With r2SCAN with spin–orbit coupling, we obtain for ordered In₀.₁₂₅Ga₀.₈₇₅Sb [F4̄3m] (remark: The undoped crystal's own electrons and holes change the coefficient by 10 μV/K or more up to 10¹⁸ per cm³ at 300 K, up to 10¹⁹ at 600 K and up to 10¹⁹ at 900 K, and the second set's often at heavier doping and lower temperature too. Those values, of which some even have their sign reversed, hang on the gap, and on giving electrons and holes the same relaxation time. r2SCAN usually makes a gap too narrow. HSE06 gives these bands a gap of 0.42 eV) a undoped conductivity over relaxation time (300 K) of 0.18 ×10¹⁸ per Ω m s, a undoped conductivity over relaxation time (600 K) of 0.62 ×10¹⁸ per Ω m s and a undoped conductivity over relaxation time (900 K) of 1.5 ×10¹⁸ per Ω m s.